Simulation summary

compound; symmetry; system; method; remark; result
reaction C2Cl4(g) → 2 CCl2(g); -; parent molecule: tetrachloroethylene; ωB97M-V//ωB97X-D3(BJ); not checked against measurements; D_0 4.84 eV
half-Heusler LiInSn; F-43m; r2SCAN structure; r2SCAN + spin-orbit coupling; its Fermi surface is small, so slight doping could change this greatly; ⟨v_F⟩ 6.44 ×10⁵ m/s
Si(110) surface with its remaining dangling bonds terminated by H; -; reaction GeH4(g) → GeH3* + H* (dissociative adsorption) at two bonded surface atoms (bare Ge and bare Ge), in-plane supercell area 1.25 nm²; HSE06-D3(BJ)//r2SCAN+rVV10 with a CCSD(T) cluster correction; not checked against measurements; "energy of adsorption before reaction, with negative values for bound states -0.35 eV; reaction energy ΔE, separated reactants → product -1.99 eV"
amorphous TiO2 with 4.1 OH per nm²; -; "reaction [C2H3O2]* + Ti(NMe2)4 → NMe2* + [C2H3O2]Ti(NMe2)3* (Ti(NMe2)4 = tetrakis(dimethylamido)titanium) at a full inhibitor layer of acetic acid (bound by AcOH + OH* → C2H3O2* + H2O; 4.1 per nm²), 1.46 nm² cell, gas at 10 Pa"; transition-state theory on r2SCAN+rVV10; "not checked against measurements; from a constrained structure, not a true saddle; one patch of a glass that a learned potential made; the constraint may raise the top; the top lies beyond the product, and no barrier on the way was located; with estimated vibrations"; base-10 logarithm of the Arrhenius A factor for reaction from the adsorbed precursor state in s⁻¹ at 250 °C 7.6
hydroxylated tetragonal SrTiO3(001), SrO-ended, with 3.3 OH that bridge two Sr and 3.3 lattice OH per nm²; -; etch step *Sr + *OH + HF(g) → *Sr-F + H2O(g) (HF turning OH into H2O, with its F going to Sr), 1.21 nm² slab cell; ωB97M-V//r2SCAN+rVV10; "not checked against measurements; a better way to the gas may need less; no saddle was found; the surface is metastable, as it has a lower form"; E_a,overall (largest rise from any state to a later one, incl. desorption) 1.30 eV
W(110) (clean surface); -; "reaction HfCp(NMe2)3 → Hf(C5H5)(NMe2)2* + NMe2* (HfCp(NMe2)3 = (cyclopentadienyl)tris(dimethylamido)hafnium) at a full inhibitor layer of butyl(dimethylamino)dimethylsilane (bound by SiMe2(nBu)(NMe2) → SiC8H20N* + ½ H2; 2.0 per nm²), less one molecule per cell,, in-plane cell area 1.48 nm²"; rev-vdW-DF2//r2SCAN+rVV10; "not checked against measurements; from a constrained structure, not a true saddle; the top may be a constrained point on the way into the layer"; "apparent activation energy relative to the separated reactants 0.08 eV; barrier height measured from the adsorbed state 0.90 eV; inhibitor-induced shift in transition-state energy (inhibited minus uninhibited surface, each at its best site) 2.46 eV"
a-Y2O3; -; reaction Y-O + H2O → Y-OH + H-O of one molecule with one Y-O bond, average of 3 typical bonds; rev-vdW-DF2 on r2SCAN+rVV10 geometries; "the same calculation in r2SCAN+rVV10 missed its lab check on reaction energies; a learned potential made the glass; the search is unsure in glasses with a metal; many such bonds gave no path; at some sites the attacked bond doesn't fully break"; product-state energy with the free molecule plus empty glass as the zero of energy (negative = more stable) -0.59 eV
SiCl4 on Si-terminated NiSi2(111); -; -; rev-vdW-DF2; this method missed its lab check on binding energies; "ΔG_ads (harmonic approximation, 200 °C, 10 Pa) 0.77 eV; ΔG_ads (harmonic approximation, 300 °C, 10 Pa) 1.00 eV; ΔG_ads (harmonic approximation, 400 °C, 10 Pa) 1.23 eV"
rock salt GaN with Zn on 4.17% of the cation sites and Nb on 2.08% of the cation sites; -; stress-free, one quasi-random Ga45Zn2NbN48 cell; DFT-PBEsol; the same calculation in r2SCAN+rVV10 missed its lab check; ΔE relative to wurtzite 802.4 meV per formula unit
Ge(111) with a single hydrogen atom chemisorbed on each first-layer germanium atom; -; etch step (*Ge)3GeH + HBr(g) → (*Ge)2GeHBr + *GeH (HBr breaking the Ge-Ge back bond), A_cell = 1.25 nm²; HSE06-D3(BJ)//r2SCAN+rVV10 with a ωB97M-V cluster correction; r2SCAN+rVV10 missed its lab check on barriers; "barrier height ΔE‡ above the adsorbed pre-reaction complex 1.78 eV; E_TS (relative to separated reactants) 1.63 eV; activation energy of the reverse reaction 1.47 eV; overall barrier height (largest energy of any state relative to any preceding state) 1.78 eV"
Ir adatom on Rh(111); -; -; r2SCAN+rVV10; "this method missed its lab check on barriers; functionals disagree on its spin; the slab's magnetism may be an artefact"; activation energy for adatom hopping along the easiest direction 0.197 eV
gaseous IrClBr3; -; name: tribromochloroiridium; ωB97M-V without VV10//ωB97X-D3(BJ); a ground state's spin is unsure; molecular dipole moment 0.35 D